{"compound": "Hf3NiGe3", "space_group": "C2/m, monoclinic", "method": "DFT (r2SCAN)", "Ge 4p orbital occupancy per atom": 3.0, "normalized first moment of the occupied Ge 4p projected density of states about EF [eV]": -3.95}
{"compound": "Y2Ni3AuSi4", "space_group": "P-4m2, tetragonal", "method": "DFT (r2SCAN)", "Si 3p orbital occupancy per atom": 3.0, "normalized first moment of the occupied Si 3p projected density of states about EF [eV]": -3.77}
{"compound": "PuBrCl3", "space_group": "Cmcm, orthorhombic", "method": "r²SCAN+rVV10", "Pu 6d orbital occupancy per atom": 2.1, "Pu 5f orbital occupancy per atom": 5.0, "occupied Pu 5f band centre relative to the VBM [eV]": -1.13, "Br 4p orbital occupancy per atom": 5.2, "occupied Br 4p band centre relative to the VBM [eV]": -1.05, "Cl 3p orbital occupancy per atom": 5.2}
{"compound": "La2RuZn6", "space_group": "C2/m", "method": "DFT (r2SCAN)", "La 5d orbital occupancy per atom": 2.9, "normalized first moment of the occupied La 5d projected density of states about EF [eV]": -2.16, "La 4f orbital occupancy per atom": 0.2, "normalized first moment of the occupied La 4f projected density of states about EF [eV]": -1.47, "Ru 4d orbital occupancy per atom": 7.8, "normalized first moment of the occupied Ru 4d projected density of states about EF [eV]": -1.89}
{"compound": "Y3Co7B2", "space_group": "R-3m, rhombohedral", "method": "DFT (r2SCAN)", "Y 4d orbital occupancy per atom": 2.3, "normalized first moment of the occupied Y 4d projected density of states about EF [eV]": -2.46, "Co 3d orbital occupancy per atom": 7.8, "normalized first moment of the occupied Co 3d projected density of states about EF [eV]": -2.30, "B 2p orbital occupancy per atom": 2.7, "normalized first moment of the occupied B 2p projected density of states about EF [eV]": -4.02}
{"compound": "C26H22Cl2IrN6", "space_group": "P-1, triclinic", "method": "r²SCAN+rVV10", "H 1s orbital occupancy per atom": 0.7, "occupied H 1s band centre relative to the VBM [eV]": -6.66, "Cl 3p orbital occupancy per atom": 5.5, "occupied Cl 3p band centre relative to the VBM [eV]": -2.84}
{"compound": "Ca4YAu5", "space_group": "P4/mmm, tetragonal", "method": "DFT (r2SCAN)", "Y 4d orbital occupancy per atom": 2.3, "normalized first moment of the occupied Y 4d projected density of states about EF [eV]": -2.71, "Au 5d orbital occupancy per atom": 9.8, "normalized first moment of the occupied Au 5d projected density of states about EF [eV]": -4.80}
{"compound": "MnTiTaO6", "space_group": "P42nm, tetragonal", "method": "r²SCAN+U", "Mn 3d orbital occupancy per atom": 4.9, "occupied Mn 3d band centre relative to the VBM [eV]": -3.92, "Ti 3d orbital occupancy per atom": 1.8, "occupied Ti 3d band centre relative to the VBM [eV]": -4.35, "Ta 5d orbital occupancy per atom": 2.3, "occupied Ta 5d band centre relative to the VBM [eV]": -4.95}
{"compound": "Th3Pt", "space_group": "Cmcm, orthorhombic", "method": "DFT (r2SCAN)", "Th 6d orbital occupancy per atom": 2.9, "normalized first moment of the occupied Th 6d projected density of states about EF [eV]": -1.82, "Th 5f orbital occupancy per atom": 0.5, "normalized first moment of the occupied Th 5f projected density of states about EF [eV]": -1.38, "Pt 5d orbital occupancy per atom": 8.7, "normalized first moment of the occupied Pt 5d projected density of states about EF [eV]": -4.19}
{"compound": "WS8Cl6", "space_group": "P-1, triclinic", "method": "r²SCAN+rVV10", "W 5d orbital occupancy per atom": 4.2, "S 3p orbital occupancy per atom": 4.1, "Cl 3p orbital occupancy per atom": 5.2, "occupied Cl 3p band centre relative to the VBM [eV]": -3.16}
{"compound": "Hf4ZnN2", "space_group": "Cmcm, orthorhombic", "method": "DFT (r2SCAN)", "Hf 5d orbital occupancy per atom": 2.9, "normalized first moment of the occupied Hf 5d projected density of states about EF [eV]": -2.75, "Zn 3d orbital occupancy per atom": 9.9, "normalized first moment of the occupied Zn 3d projected density of states about EF [eV]": -7.65, "N 2p orbital occupancy per atom": 4.1, "normalized first moment of the occupied N 2p projected density of states about EF [eV]": -5.33}
{"compound": "UNpFeIr", "space_group": "F-43m", "method": "DFT (r2SCAN)", "U 6d orbital occupancy per atom": 3.1, "normalized first moment of the occupied U 6d projected density of states about EF [eV]": -3.10, "U 5f orbital occupancy per atom": 3.0, "normalized first moment of the occupied U 5f projected density of states about EF [eV]": -1.44, "Np 6d orbital occupancy per atom": 2.9, "normalized first moment of the occupied Np 6d projected density of states about EF [eV]": -2.82}
{"compound": "PbTeF6", "space_group": "P21/c, monoclinic", "method": "DFT (r2SCAN)", "Pb 6s orbital occupancy per atom": 1.9, "occupied Pb 6s band centre relative to the VBM [eV]": -4.35, "Pb 6p orbital occupancy per atom": 0.6, "occupied Pb 6p band centre relative to the VBM [eV]": -3.24, "Te 5s orbital occupancy per atom": 1.6, "occupied Te 5s band centre relative to the VBM [eV]": -7.67}
{"compound": "Sr3RhCmO6", "space_group": "R-3c", "method": "DFT (r2SCAN)", "O 2p orbital occupancy per atom": 5.1, "occupied O 2p band centre relative to the VBM [eV]": -3.15}
{"compound": "Hf2SbAs", "space_group": "R3m, rhombohedral", "method": "DFT (r2SCAN)", "Hf 5d orbital occupancy per atom": 3.2, "normalized first moment of the occupied Hf 5d projected density of states about EF [eV]": -3.15, "Sb 5s orbital occupancy per atom": 1.5, "normalized first moment of the occupied Sb 5s projected density of states about EF [eV]": -10.21, "Sb 5p orbital occupancy per atom": 3.6, "normalized first moment of the occupied Sb 5p projected density of states about EF [eV]": -3.41}
{"compound": "BaPdAs", "space_group": "I41md", "method": "r²SCAN+rVV10", "Ba 5p orbital occupancy per atom": 6.0, "normalized first moment of the occupied Ba 5p projected density of states about EF [eV]": -13.08, "Pd 4d orbital occupancy per atom": 9.4, "normalized first moment of the occupied Pd 4d projected density of states about EF [eV]": -2.80, "As 4s orbital occupancy per atom": 1.7, "normalized first moment of the occupied As 4s projected density of states about EF [eV]": -10.43}
{"compound": "LiSr2TaN3F", "space_group": "Pbca, orthorhombic", "method": "DFT (r2SCAN)", "Ta 5d orbital occupancy per atom": 3.1, "occupied Ta 5d band centre relative to the VBM [eV]": -2.54, "N 2p orbital occupancy per atom": 4.4, "occupied N 2p band centre relative to the VBM [eV]": -1.52, "F 2p orbital occupancy per atom": 5.8, "occupied F 2p band centre relative to the VBM [eV]": -5.52}
{"compound": "CdUO2(TeO3)2", "space_group": "C2/m, monoclinic", "method": "r²SCAN+rVV10", "Cd 4d orbital occupancy per atom": 9.9, "occupied Cd 4d band centre relative to the VBM [eV]": -6.56, "U 6d orbital occupancy per atom": 1.7, "occupied U 6d band centre relative to the VBM [eV]": -3.67, "U 5f orbital occupancy per atom": 2.6, "occupied U 5f band centre relative to the VBM [eV]": -1.97}
{"compound": "Ta6Fe5Rh", "space_group": "Immm, orthorhombic", "method": "DFT (r2SCAN)", "Ta 5d orbital occupancy per atom": 4.0, "normalized first moment of the occupied Ta 5d projected density of states about EF [eV]": -2.86, "Fe 3d orbital occupancy per atom": 6.8, "normalized first moment of the occupied Fe 3d projected density of states about EF [eV]": -2.23, "Rh 4d orbital occupancy per atom": 8.1, "normalized first moment of the occupied Rh 4d projected density of states about EF [eV]": -4.01}
{"compound": "Sc2AgGa", "space_group": "Fm-3m", "method": "DFT (r2SCAN)", "Sc 3d orbital occupancy per atom": 1.8, "normalized first moment of the occupied Sc 3d projected density of states about EF [eV]": -1.89, "Ag 4d orbital occupancy per atom": 9.7, "normalized first moment of the occupied Ag 4d projected density of states about EF [eV]": -5.47, "Ga 4s orbital occupancy per atom": 1.3, "normalized first moment of the occupied Ga 4s projected density of states about EF [eV]": -6.54}
{"compound": "GeTe3", "space_group": "Pmm2", "method": "r²SCAN+rVV10", "Te 5p orbital occupancy per atom": 4.0, "normalized first moment of the occupied Te 5p projected density of states about EF [eV]": -3.42}
{"compound": "Lu2FeTiO6", "space_group": "P-1, triclinic", "method": "r²SCAN+U", "Ti 3d orbital occupancy per atom": 1.9, "occupied Ti 3d band centre relative to the VBM [eV]": -4.91, "O 2p orbital occupancy per atom": 5.0, "occupied O 2p band centre relative to the VBM [eV]": -3.98}
{"compound": "Li4Co5SnO12", "space_group": "C2/m", "method": "r²SCAN+U", "O 2p orbital occupancy per atom": 5.0, "occupied O 2p band centre relative to the VBM [eV]": -2.97}
{"compound": "Sr2Rh4Sb3", "space_group": "Cmce, orthorhombic", "method": "DFT (r2SCAN)", "Rh 4d orbital occupancy per atom": 8.6, "normalized first moment of the occupied Rh 4d projected density of states about EF [eV]": -2.28, "Sb 5s orbital occupancy per atom": 1.6, "normalized first moment of the occupied Sb 5s projected density of states about EF [eV]": -10.12, "Sb 5p orbital occupancy per atom": 3.5, "normalized first moment of the occupied Sb 5p projected density of states about EF [eV]": -3.83}